Simulation summary

We ran HSE06 hybrid DFT on the (001) surface of LaZnGa3 in P21/m (5.7 Å film) (remark: doubtful: it includes the strain energy of another functional's geometry) and found that its surface energy σ is 0.68 J m-2.